Computed values

formula & space group & case & theory & result \\
\hline
PdGe & P213 & - & PBEsol & formation energy -0.40 eV/atom \\
TaVC2 & #123 & - & HSE06 & density of states within about 0.4 eV of the Fermi level 0.381 states/eV per atom; highest zone-centre vibration of the computed cell 716.2 cm⁻¹; energy of mixing from TaC and VC in the Fm-3m structure 76.47 meV/atom \\
Al2SbAs & #123 & under uniaxial strain of +2.4% in the [110] direction & r²SCAN & density of states within about 0.2 eV of the Fermi level 0.486 states/eV per atom; mean Fermi velocity 6.066 10⁵ m/s; uniaxial stress, positive in tension 2.623 GPa \\
Sr4SnTe5 & I4/mmm & -1.5% uniaxial strain along [001] & r²SCAN+SOC & calculated smallest direct gap 0.932 eV \\
Ga2Si2O7 & #12 & - & PBEsol & transverse speed of sound in a polycrystal 3.690 km/s; elastic Debye temperature 565.8 K \\
LaYCu2S4 & #164 & (11-20)-plane biaxial strain: +0.75% & optB88-vdW & volume 27.9 Å³/atom \\
In2AlGaB2N6 & P1 & - & LDA & calculated smallest direct gap 2.054 eV \\
MoPt2 & #71 & ε_biax = +1.6% in the (100) plane, all other strains zero & MEAM (force field) & energy relative to the unstrained cell 12.99 meV/atom; mean in-plane stress, positive in tension 8.231 GPa \\